Simulation summary

Q: What does DFT (r2SCAN) give for ZrTaCo₂Ni₂ intermetallic (Imm2)?
A: The mean atomic volume is 13.0 A^3/atom.

Task: estimate the hybrid DFT (HSE06) result for SrYAgSTe₂ (Cmcm).
Answer: computed energy band gap 1.62 eV

Q: What does hybrid DFT (HSE06) give for a slab model of the (100) surface of Ti₂C (titanium carbide) (t ≈ 10 Å, outermost Ti atoms replaced with Cr)?
A: The computed energy band gap is 0.00 eV.

Task: estimate the r2SCAN+D3(BJ)-ATM result for ZrMo2B4 (Immm).
Answer: computed energy band gap 0.00 eV

Task: estimate the DFT (PBEsol) result for a (110)-oriented surface of V₃Cr intermetallic (P4/mmm) (6.2 Å slab).
Answer: E_vac − E_F 4.91 eV

Q: What does PBEsol+DMFT give for a Cu atom occupying a Fe lattice site in FeAl₂ intermetallic (P4/mmm) (1-in-8 replacement)?
A: The largest long-lived d-shell local moment in the paramagnetic state is 0.634 Bohr magnetons and the max. instantaneous d moment is 1.744 Bohr magnetons.

Q: What does hybrid DFT (HSE06) give for a (112̄0)-oriented surface of CsRbLa₂O₄ (cesium rubidium lanthanum oxide) (P6̄m2) (3.7 Å slab)?
A: The average distance from each atom to its closest neighbor is 2.347 Å, the slab thickness between the outermost nuclei is 2.721 Å and the shortest interatomic distance is 2.200 Å.

Q: What does DFT (r2SCAN) give for Sr₃Ni₄Sb₄ (strontium nickel antimonide) (I4̄2m)?
A: The density of states within about 0.4 eV of the Fermi energy is 0.620 states/eV per atom.

Q: What does vdW-DF2 give for La₆SbAs₂Br₆ (P3̄1m)?
A: The density of states within about 0.4 eV of the Fermi energy is 0.454 states/eV per atom.

Task: estimate the hybrid DFT (HSE06) result for a Ge atom occupying a Co lattice site in Ta₂Co intermetallic (I4/mcm) (1-in-8 replacement).
Answer: density of states within about 0.4 eV of the Fermi energy 0.644 states/eV per atom

Q: What does hybrid DFT (HSE06) give for a neutral Te-site vacancy (next to 1 Ag and 3 Ni) in AgNi₅Te₈ (silver nickel telluride) (I4̄m2) (28-atom host supercell, chemical potentials taken from the elemental phases) (remark: doubtful: it includes the strain energy of another functional's geometry)?
A: The E_form is 0.40 eV.

Q: What does r2SCAN+D4 give for the (100) surface of LaInO (P4/nmm) (8.1 Å film)?
A: The computed energy band gap is 0.00 eV.

Task: estimate the DFT (r2SCAN) result for a neutral Y vacancy in Y6ZrO12 (R-3) (38-atom cell).
Answer: average nearest-neighbor outward relaxation at the defect site 0.365 Å and maximum change in position of a host atom 0.887 Å

Q: What does DFT (r2SCAN) give for a neutral Fe antisite on the Zn site in TiFe₄Zn intermetallic (F4̄3m) (24 atoms/cell) (remark: doubtful)?
A: The average nearest-neighbor outward relaxation at the defect site is -0.014 Å and the maximum change in position of a host atom is 0.020 Å.

Task: estimate the hybrid DFT (HSE06) result for a (101̄0)-oriented surface of Y₃NiIn₅ intermetallic (P6̄2m) (12.8 Å slab).
Answer: computed energy band gap 0.00 eV

Task: estimate the hybrid DFT (HSE06) result for a (010)-oriented surface of Co₃Si (cobalt silicide) (Cmcm) (7.3 Å slab) (remark: doubtful).
Answer: E_vac − E_F 4.27 eV

Task: estimate the DFT (r2SCAN) result for a (110)-oriented surface of RbAlO₂ (rubidium aluminum oxide) (I4̄2d) (7.9 Å slab).
Answer: computed energy band gap 3.53 eV

Q: What does r2SCAN+D3(BJ)-ATM+SOC give for a neutral Ir antisite on the Mo site (next to 3 Ir, 10 Mo and 1 Pt) in Mo₁₂Ir₂PtAl intermetallic (Pmm2) (32-atom host supercell, chemical potentials taken from the elemental phases) (remark: doubtful: it includes the strain energy of another functional's geometry)?
A: The E_form is -0.11 eV.

Task: estimate the optB86b-vdW result for a neutral Se-site vacancy (site 4 of 4) in Zn₃SSe₂ (Cm) (36 atoms/cell).
Answer: computed maximum bandgap in the neighbourhood of the Fermi energy 1.763 eV and computed energy of the lowest unoccupied state relative to the highest occupied state 1.763 eV

Q: What does PBEsol+SOC give for the (100) surface of U2Ir2Sn (P4/mbm) (7.6 Å film) (remark: doubtful)?
A: The computed energy band gap is 0.00 eV.

Task: estimate the HSE06+D3(BJ) result for a free-standing 2D crystal of Zr₂VS₄Te₂ (Cm) (2 monolayers).
Answer: density of states within about 0.2 eV of the Fermi energy 0.141 states/eV per atom, degree of spin polarisation around E_F 34.47 % and largest single-site spin moment (m_max) 1.741 Bohr magnetons

Q: What does AM05 give for Ba₂Pd₄Sn₃Bi intermetallic (C222)?
A: The density of states within about 0.4 eV of the Fermi energy is 0.520 states/eV per atom.

Task: estimate the HISS result for a (100)-oriented surface of TiRhPtZn intermetallic (I4̄m2) (10.0 Å slab) (remark: doubtful: it includes the strain energy of another functional's geometry).
Answer: surface energy per unit area 2.57 J/m2

Q: What does r2SCAN+rVV10 give for a neutral Ta vacancy in TaCoSi (Pnma) (24-atom cell)?
A: The density of states within about 0.4 eV of the Fermi energy is 0.571 states/eV per atom.

Task: estimate the DFT (PBEsol) result for MnRu₅Ga₄ intermetallic (P4/mmm).
Answer: total magnetic moment per atom 0.22 Bohr magnetons per atom

Q: What does MACE-MPA-0 (machine-learned potential) give for MnAgIn₂S₄ (manganese silver indium sulfide) (I4̄2m)?
A: The mean atomic volume is 25.0 A^3/atom.

Q: What does r2SCAN+SOC give for a Sn atom occupying a Ga lattice site in CaAg₂Ga₂ intermetallic (I4/mmm) (1-in-18 replacement)?
A: The density of states within about 0.4 eV of the Fermi energy is 0.460 states/eV per atom.

Q: What does DFT (r2SCAN) give for a neutral Sc antisite on the In site (site 2 of 2) in Sc₄NiIn₃ intermetallic (P4/mmm) (32 atoms/cell)?
A: The density of states within about 0.4 eV of the Fermi energy is 0.569 states/eV per atom, the degree of spin polarisation around E_F is 23.03 %, the net spin magnetisation per cell is 4.544 Bohr magnetons and the largest single-site spin moment (m_max) is 0.490 Bohr magnetons.

Q: What does DFT (r2SCAN) give for a (001)-oriented surface of TaVB₃ (tantalum vanadium boride) (Cmcm) (6.1 Å slab)?
A: The E_vac − E_F is 4.69 eV.

Task: estimate the DFT (r2SCAN) result for an In atom occupying a Ni lattice site in V₃Ni intermetallic (Pm3̄n) (1-in-8 replacement).
Answer: cell length a 4.676 Å, average nearest-neighbor distance at the 12-coordinate dopant site 2.705 Å and volume change per atom 2.629 %

Task: estimate the optB88-vdW result for a (010)-oriented surface of PdAg₄Sn intermetallic (C2/m) (4.3 Å slab).
Answer: E_vac − E_F 4.45 eV

Q: What does r2SCAN+SOC give for LaYAsSb (R3m)?
A: The density of states within about 0.4 eV of the Fermi energy is 0.122 states/eV per atom.